Computed values

| Crystal | Symmetry | System | Theory | Remark | Magnetic moment [μB per atom] |
|---|---|---|---|---|---|
| MnCo3Al4 | #123 | - | PBEsol | - | 0.22 |
| Cr2O3(010) slab | #71 | 7.7-Å-thick slab | PBEsol | not the ground state | 1.20 |
| ZnMoF6 | #12 | 2D form, 2 ML | HSE06 | - | 0.25 |
| Mn2ZrWO8 | Cmmm | - | HSEsol | not the ground state | 0.67 |
| Rb2LiCrBr6 | P-3m1 | (10-10) surface, 12.6 Å film | r2SCAN | - | 0.30 |
| Hf2VS4Se2 | #12 | 2D form, 1-layer-thick film | LDA | - | 0.12 |
| VPd(110) slab | #123 | 7.5-Å-thick slab | PBEsol | - | 0.32 |
| NbNi8 | - | (100) film, about 11 Å thick ({110} on the underlying cubic axes), with Pd for the outermost Ni | HSEsol | - | 0.39 |